compound, method, remark, standard deviation over sites neighboring voids of the energy change on splitting the molecule into two hydroxyls [eV]
one extra H2O molecule (intact or dissociated into two OH groups) in amorphous In-Ga-Zn-O (In:Ga:Zn = 1:4:1), HSE06 (relaxed in HSE06), "a learned potential made the glass; not checked against measurements, and a related check on crystals missed", 0.35